Calculated properties

the (110) surface of polar orthorhombic (Pca21) HfO2 (polar axis c, with water at a chemical potential of -1.0 eV from a free molecule's energy at 0 K, lowest termination found) was studied in r2SCAN+rVV10 (remark: not checked against measurements), where its water coverage equals 8.2 H2O per nm². Within r2SCAN+rVV10, the exposed (001) plane of monoclinic ZrO2 (P21/c) (with water at a chemical potential of -1.0 eV from a free molecule's energy at 0 K, lowest termination found) (remark: not checked against measurements) is found to have a water coverage of 7.4 H2O per nm². the (100) surface of non-polar orthorhombic (Pbcn) Hf0.5Zr0.5O2 (with water at a chemical potential of -1.5 eV from a free molecule's energy at 0 K, lowest termination found) was studied in r2SCAN+rVV10 (remark: not checked against measurements), where its water coverage equals 6.7 H2O per nm².